r2SCAN meta-GGA gives Ni₂InSn₂ (P3m1, No. 156) a formation energy of -0.08 eV/atom.

DFT (PBEsol) predicts that BaS₆ (C2/c, No. 15) has a formation energy of -0.58 eV/atom.

DFT-LDA gives TiRe₂S₄Se₂ (P3m1, No. 156) (remark: doubtful: it includes the strain energy of another functional's geometry) a formation energy of -0.61 eV/atom.

PET-MAD-S 1.6 (machine-learned potential) predicts that ordered Ta₀.₅Nb₀.₅W (Fm3̄m, No. 225) has a formation energy of -0.05 eV/atom.

BEEF-vdW predicts that CoNi3Cu4 (Cmm2) has a formation energy of 0.07 eV/atom.

HSE06 hybrid DFT gives Y2ZnIn (P4/mmm) (remark: doubtful: it includes the strain energy of another functional's geometry) a formation energy of -0.52 eV/atom.

LAK predicts that W3CrB4 (Imm2) (remark: doubtful: it includes the strain energy of another functional's geometry) has a formation energy of -0.27 eV/atom.

DFT (PBEsol) gives BaAu₂Bi₂ (P2₁/m, No. 11) a formation energy of -0.54 eV/atom.

SCAN+rVV10 predicts that PdCu₂Al (P4/mmm, No. 123) has a formation energy of -0.48 eV/atom.

WC predicts that Ta7Ge (Pm-3) has a formation energy of -0.11 eV/atom.

DFT (PBEsol) gives K2NiCoH6 (P-3m1) a formation energy of -0.23 eV/atom.

r2SCAN+rVV10 predicts that MgMoO4 (C2/c) has a formation energy of -2.49 eV/atom. In experiments on MgMoO4 (C2/m), the formation enthalpy is -1400.8 kJ/mol (298 K).

HSE06 hybrid DFT gives In₃Al₂BP₆ (P3m1, No. 156) a formation energy of -0.25 eV/atom.

RPA@r2SCAN gives Hf₂C (P3̄m1, No. 164) a formation energy of -0.68 eV/atom.

DFT-LDA gives PtTaF₆ (Fm3̄m, No. 225) a formation energy of -2.30 eV/atom.

DFT (PBEsol) predicts that Ba₂Ag₂ZrSe₄S (Cm, No. 8) has a formation energy of -1.29 eV/atom.

r2SCAN meta-GGA gives GaAlNSb (P3m1, No. 156) a formation energy of -0.14 eV/atom.

r2SCAN meta-GGA gives Co4Mo3 (I4/mmm) a formation energy of 0.31 eV/atom.

MACE-MPA-0 (machine-learned potential) predicts that YTaN₂ (P3m1, No. 156) (ordering with P3m1 symmetry, 25% of pairs unlike) has a formation energy of -1.35 eV/atom.

MACE-MPA-0 (machine-learned potential) predicts that MoNi9Sb2 (P4/mmm) has a formation energy of -0.08 eV/atom.

RPA@r2SCAN predicts that ScSi2 (I4/mmm) has a formation energy of -0.20 eV/atom.

r2SCAN+rVV10 gives Ta₂CrTe₆ (C2/m, No. 12) a formation energy of -0.38 eV/atom.

r2SCAN meta-GGA predicts that Ti4InGeN2 (P-6m2) has a formation energy of -1.27 eV/atom.

r2SCAN+D3(BJ) predicts that ZrNbSnS₆ (P3̄1c, No. 163) has a formation energy of -1.16 eV/atom.